formula, space group, case, theory, result, measured
hexagonal Hf3Ti3CoSeS, P-6, ε_biax = +0.8% in the (0001) plane, r2SCAN meta-GGA, density of states within about 0.2 eV of the Fermi energy 0.548 states/eV per atom; strain energy 1.761 meV per atom; mean in-plane stress σ∥ (positive = tensile) 1.899 GPa, -
hexagonal BaFe2Si, P6_3/mmc, -, r2SCAN meta-GGA, density of states within about 0.2 eV of the Fermi energy 0.606 states/eV per atom; spin polarisation near the Fermi level -16.30 %; highest spin moment of any atom 2.447 μ_B, -
monoclinic Zn4SnGeO8, C2/m, -, DFT (PBEsol), median of the energy distribution of optical transitions 8.447 eV, -
orthorhombic Zr3SiAs, Cmcm, -, DFT (PBEsol), ΘD (elastic) 322.9 K, -
YAg2Sb, P63/mmc, on the lattice of YPd2Sb, HSE06 hybrid DFT, calculated energy band gap 0.00 eV, -
orthorhombic Cu2ZnGeS4, Ama2, ε_biax = +0.75% in the (100) plane, PET-OMat-S (machine-learned potential), V/N 19.6 Å^3/atom, -
trigonal Zn4S2SeTe, P3m1, -, DFT-LDA, V/N 21.2 Å^3/atom, -
tetragonal Ni5CuIn4, P4/mmm, -, MACE-MPA-0 (machine-learned potential), GH 38.57 GPa; Young's modulus (Voigt–Reuss–Hill average) 104.9 GPa; elastic modulus C11 144.2 GPa; elastic modulus C12 118.3 GPa; elastic modulus C13 111.2 GPa; elastic modulus C33 155.3 GPa, -
orthorhombic Ca3GeO, Imma, uniaxial strain ∥ [100]: +1%, HSE06 hybrid DFT, largest Ca–ligand distance in the first coordination shell 2.376 Å; mean transverse strain ε_trans -0.161 %, -
orthorhombic AgCu5Sn2, Pmm2, -, SevenNet-l3i5 (machine-learned potential), V/N 15.3 Å^3/atom, -
trigonal Hf2SnS5Se, P3m1, -, r2SCAN+D3(BJ), median of the energy distribution of optical transitions 5.245 eV, -
MnOs6Al5, Cmmm, -, SCAN+rVV10, total magnetic moment per atom 0.18 Bohr magnetons per atom, -
tetragonal NbIr, P4/mmm, -, PET-OMat-S (machine-learned potential), bulk modulus 247 GPa, bulk modulus = 301 GPa (CuAu type)
α-NbPd3, -, ε_biax = +3% in the (110) plane, r2SCAN meta-GGA, εzz (z normal to the (110) plane) -2.062 %, -
rhombohedral Ga6AlAsSb6, R3m, ε_biax = +2% in the (0001) plane, r2SCAN meta-GGA, εzz (z normal to the (0001) plane) -0.901 %, -
hexagonal Ni3N, P6_322, "uniaxially strained by +1% along [1-100], zero transverse strain", DFT (PBEsol), "density of states within about 0.2 eV of the Fermi energy 0.606 states/eV per atom; strain energy 0.969 meV per atom; σ (uniaxial, tension positive) 3.167 GPa", -